Simulation summary

Crystal & Space group & Case & Method & Net magnetic moment [μB per atom] \\
\hline
Co6TiSiGe5 & P6mm, no. 183 & - & MS2 & 0.07 \\
Mg3Cu5O8 & Pm, no. 6 & - & PBEsol & 0.13 \\
PdNi2 & Immm, no. 71 & - & vdW-DF2 & 0.57 \\
FeMn2CSn & P4/mmm & - & LDA & 0.46 \\
InCuNiSn & F-43m, no. 216 & constrained to the AuCuNiSn lattice & PBE & 0.00 \\
Mo3Mn2Al6 & P-1, no. 2 & - & PBE & 0.00 \\
Pb2SbVO6 & Amm2, no. 38 & - & PBE & 0.15 \\
Li2Ni2F7 & Ima2, no. 46 & - & r²SCAN & 0.09 \\
Co3Pd2 & I4/mmm & spins ferromagnetic & LDA & 1.19 \\
MnCo3Ni & R3m, no. 160 & at p = 2 GPa & r²SCAN & 1.76 \\
GdErV2O8 & I-4m2, no. 119 & - & r²SCAN & 0.83 \\
Ta9Mn2Os4 & Cmm2 & - & PBE & 0.00 \\